HSE06 hybrid DFT predicts that RbMn3CrO8 (P2/m) has a calculated minimum direct energy gap of 3.59 eV.
HSE06 hybrid DFT gives Ba2BiPaO6 (R-3) a calculated minimum direct energy gap of 4.14 eV.
HSE06 hybrid DFT predicts that thenardite-type silver sulfate has a calculated minimum direct energy gap of 3.29 eV.
DFT (PBEsol) gives Cs2NaGaF6 (Fm-3m) a calculated minimum direct energy gap of 6.15 eV.
HSE06 hybrid DFT gives cubic AcTlTe2 (Fm-3m) a calculated minimum direct energy gap of 1.76 eV.
r2SCANh gives orthorhombic Li2SiO3 (lithium metasilicate) (Cmc21) a calculated minimum direct energy gap of 7.35 eV, a crystallographic density Dx of 2.57 g cm⁻³ and a decomposition energy (negative if stable) of -41 meV atom⁻¹. In the lab, Li2SiO3 (Cmc21) shows a density of 2.52 g/cm³.
HSE06 hybrid DFT gives monoclinic SnTiF8 (Pc) a calculated minimum direct energy gap of 6.54 eV.
r2SCANh gives Y2H4Te (P-3m1) a calculated minimum direct energy gap of 1.26 eV, a crystallographic density Dx of 5.31 g cm⁻³ and a decomposition energy (negative if stable) of 181 meV atom⁻¹.
DFT (PBE) gives trigonal SnIr2Hf2 (P3m1) a calculated minimum direct energy gap of 0.81 eV.
r2SCAN+U+rVV10 predicts that FeOF (Pmn21) has a calculated minimum direct energy gap of 2.89 eV.
HSE06 hybrid DFT gives monoclinic LuSbO4 (P2/c) a calculated minimum direct energy gap of 4.44 eV.
HSE06 hybrid DFT gives monoclinic La2TeI4 (C2/m) a calculated minimum direct energy gap of 1.87 eV.